Simulation summary

zinc blende ZnO doped with Y on 4.17% of cation sites, charge-compensated by cation vacancies on 2.08% of cation sites, fully relaxed, single Zn45Y2O48 SQS; r²SCAN+rVV10; mean q_B(Zn): 1.28 e; mean q_B(Y): 2.20 e; mean q_B(O): -1.29 e
cubic rocksalt (B1) ZnS with 33.3% calcium substitution on the cation sublattice, fully relaxed, single Zn32Ca16S48 SQS; r²SCAN+rVV10; mean q_B(Zn): 1.00 e; mean q_B(Ca): 1.50 e; mean q_B(S): -1.17 e
zinc blende ZnO doped with La on 12.5% of cation sites, charge-compensated by cation vacancies on 6.25% of cation sites, fully relaxed, single Zn39La6O48 SQS; r²SCAN+rVV10; mean q_B(Zn): 1.27 e; mean q_B(La): 2.11 e; mean q_B(O): -1.29 e
zincblende ZnO with 4.17% of the anion sites occupied by S, unstrained Zn48O46S2 supercell; r²SCAN+rVV10; mean q_B(Zn): 1.27 e; mean q_B(O): -1.28 e; mean q_B(S): -0.99 e
zinc blende ZnO doped with Al on 8.33% of cation sites, charge-compensated by cation vacancies on 4.17% of cation sites, fully relaxed, single Zn42Al4O48 SQS; r²SCAN+rVV10; mean q_B(Zn): 1.28 e; mean q_B(Al): 2.56 e; mean q_B(O): -1.34 e